Calculated properties

formula & case & method & remark & result \\
\hline
α-quartz SiO2(10-10) with 7.6 vicinal silanols per nm² & surface O atom (bonded to H and Si; accepting an H bond from O, donating an H bond to O; level with the surface's top heavy atom; one of 5 alike) & PBEsol ΔSCF on r2SCAN+rVV10 geometries & its lab check passed, but had no case like this & O 1s core-electron binding energy (CEBE) relative to vacuum after calibration to a single measured line 538.23 eV; E$_B$(O 1s) − E$_B$(substrate O 1s) 0.16 eV \\
bare monoclinic HfO2(-111) & O atom (bonded to H and C, and to Hf of the surface; donating an H bond to O) of intact adsorbed MeOH, coverage 0.76 per nm² & PBEsol ΔSCF on r2SCAN+rVV10 geometries & its lab check passed, but had no case like this & binding energy E$_b$ of the oxygen 1s level with respect to the vacuum level of the surface without adsorbates (calibrated to one measured line) 537.94 eV; E$_B$(O 1s) − E$_B$(substrate O 1s) 2.29 eV \\